DFT results

Ti2ZrHfO8 in P2, #3
functional: SevenNet-0 (machine-learned potential)
energy of mixing from HfTiO4 and ZrTiO4 in the P2/c structure: 0.020 meV/atom